DFT results

- AuInPd (R-3m), (11-20)-oriented surface, thickness t = 6.6 Å: MS-B86bl vacuum work function 4.4 eV
- AgAlCu2 (P4mm), (110)-oriented surface, thickness t = 6.5 Å: r2SCAN (remark: doubtful: the k-mesh, or the interpolation on it, may be too coarse) vacuum work function 4.7 eV